Simulation summary

- VW5N6 [P-6m2], N-site C (site 1 of 3), substituted fraction x = 1/24: HSE (remark: doubtful: it includes the strain energy of another functional's geometry) substitutional energy -0.8 eV
- rutile IrO2, Ir-site Sr, substituted fraction x = 1/8: PET-OMat-S (machine-learned potential) substitutional energy -2.2 eV
- ZrZnInAl [Pmmm], Zn-site Li, substituted fraction x = 1/8: HSE substitutional energy -0.1 eV
- Pb2SnS2Se [Pm], S-site P (site 4 of 4), substituted fraction x = 1/8: vdW-DF3-opt2 substitutional energy 1.7 eV
- half-Heusler LuPtSb [F-43m], Pb substituting for Sb, 1 in 8: PET-OMat-S (machine-learned potential) substitutional energy 1.0 eV
- MgCe2Si2 [P4/mbm], Mg-site Li, substituted fraction x = 1/6: SevenNet-l3i5 (machine-learned potential) substitutional energy 0.4 eV
- Zn4SSeTe2 [R3m], Zn-site Sb (next to 3 S and 1 Te), substituted fraction x = 1/16: r2SCAN+D3(BJ) substitutional energy 2.6 eV
- BaGaSnH [P3m1], Sn-site Bi, substituted fraction x = 1/9: vdW-DF2 (remark: doubtful: it includes the strain energy of another functional's geometry) substitutional energy 0.0 eV
- WC-type MoC, Mo-site Au, substituted fraction x = 1/18: HSE substitutional energy 5.6 eV
- luzonite Cu3AsS4, S-site Sn, substituted fraction x = 1/16: GGA-PBEsol substitutional energy 1.1 eV
- pyrite-type PdN2, Pd-site Sc, substituted fraction x = 1/8: r2SCAN-L (remark: doubtful) substitutional energy -3.3 eV
- Ag2Bi2O2SSe [P4mm], Sn substituting for Bi (site 2 of 2), 1 in 8: r2SCAN+D3(BJ) substitutional energy 0.4 eV